Calculated properties

With TPSSh, we obtain for Li2Ba2BiSb (space group Imma) (remark: doubtful: it includes the strain energy of another functional's geometry) an energy relative to the composition-weighted average of LiBaBi and LiBaSb in their P4/nmm forms of -0.726 meV/atom.